Simulation summary

bare wurtzite ZnO(10-10), surface Zn atom (bonded to 3 O, and to O of the adsorbate; 0.1 Å above the adsorbate-free surface's top heavy atom) beside intact adsorbed HCOOH, coverage 0.75 per nm² by r²SCAN ΔSCF on r²SCAN+rVV10 geometries (remark: at best metastable, as a reacted form is lower) → binding energy offset of the zinc 2p3/2 photoemission peak from the substrate's own peak 0.10 eV, Zn 2p3/2 initial-state shift vs. the substrate line -0.13 eV, ΔBE_final(Zn 2p3/2) vs. substrate peak 0.23 eV
MgO [Fm-3m], S on O's site next to a vacancy of O, in the lowest form on its migration path by HSE (remark: a rival form or path lies close; not checked against measurements) → minimum principal component of the elastic dipole tensor for q = 0 (positive = expansive) 18.7 eV, intermediate eigenvalue of the elastic dipole tensor in charge state 0 (positive for lattice expansion) 19.9 eV, elastic dipole tensor, max. principal value (q = 0, > 0 for expansion) 20.5 eV
reaction Si3H8* → SiH3SiH2* + SiH3* on Ru/Si-terminated CsCl-type RuSi(110) precovered with 6.2 CO per nm², 0.97 nm² cell by rev-vdW-DF2 (remark: this method missed its lab check on clean surfaces' barriers; the barrier may be too high, as the path starts above the reactants' lowest state; the saddle has no imaginary mode on a rigid slab; the surface itself rearranges) → reverse reaction barrier with respect to separately adsorbed products 2.16 eV, apparent activation energy relative to the gas-phase reactant -0.17 eV
anatase TiO2(001) after O-to-Br exchange of 5.5 O atoms/nm² (2 Br per O removed), starting from the clean surface, reaction O(surface) + Br2(g) → 2 Br(surface) + 1/2 O2(g), 1.28 nm² cell by r²SCAN+rVV10 (remark: not checked against measurements; a rebuilt layer, which a real surface needn't reach; the starting surface has a lower form) → cumulative average reaction energy up to this coverage, starting from zero 0.23 eV
hexagonal lanthanum oxide, Cu on the La site, charge +2, spin 1, about C1 symmetry by DD-PBE0 on HSE06 geometries (remark: a lower, rearranged state exists) → total net spin on copper atoms 0.00 electrons, total net spin on lanthanum atoms -0.01 electrons, total net spin on oxygen atoms 2.02 electrons
amorphous HfO2 with 6.7 OH per nm², recoil ejection of Hf(OH) from the surface, kick along the outward normal to the group Hf(OH) as a whole, which has 5 Hf-O bonds to the surface and whose Hf lies 3.64 Å below the highest atom, 1.19 nm² cell at 0 K by r²SCAN (remark: a learned potential made the glass) → mean length of its Hf–O bonds with the surface prior to the kick 2.13 Å, d_Hf–O (intragroup, before kick) 1.99 Å, d_O–H (intragroup, before kick) 0.97 Å, pre-recoil total Bader charge of the fragment 1.96 e, q(Hf) of the kicked atom (Bader partitioning, before recoil) 2.62 e, average net atomic charge (Bader) per O atom bonded to it before the recoil is applied -1.31 e
reaction (CH3)2NNH2* → N(CH3)2* + NH2* on Ir(111) precovered with 3.1 acac per nm², 1.61 nm² cell, acac: acetylacetonate by rev-vdW-DF2 (remark: this method missed its lab check on clean surfaces' barriers; the layer has a lower arrangement that the search missed; the layer rearranges into a higher form than its reference, and a lower one may exist; the search may have missed a lower arrangement of the layer; it binds differently on the clean surface; the clean surface's cell may differ in width) → ETS(covered) − ETS(clean), both relative to the gas phase 1.45 eV
interstitial O near the interface of amorphous HfO2 on amorphous InGaZnO4, 6.1 Å into the amorphous InGaZnO4 from interface 1, bonded to 1 In + 1 O + 1 Zn at charge 0, bonded to 3 Ga + 1 In at charge -2 by HSE (remark: one site in one model; this method missed its lab check) → effective Hubbard correlation energy U of the defect at charge -1 -1.63 eV